With r²SCAN+rVV10, we obtain for In2LiS3I [No. 8] an E_form of -0.91 eV atom⁻¹.
Calculations on BeZnS2 [No. 122] with HSE06 yield a calculated Eg^dir of 4.12 eV.
With PBE, we obtain for the (0001) facet of Th2BaN3 [No. 164] a surface energy σ of 0.67 J m-2.
With r2SCAN, we obtain for the (001) facet of NiBa2P [No. 63] (nonmagnetic calculation) a surface energy σ of 0.33 J m-2.